{"formula": "Zr4Co7Ge6", "sg": "Im-3m, #229", "case": "In atom occupying a Zr lattice site, site fraction 1/8", "xc": "r2SCAN+SOC", "density of states N(E) averaged over approximately EF ± 0.4 eV [states/eV per atom]": 0.512}
{"formula": "Ag3SbTe4", "sg": "Pmn21", "xc": "r²SCAN", "calculated maximum bandgap in the neighbourhood of the Fermi energy [eV]": 0.834}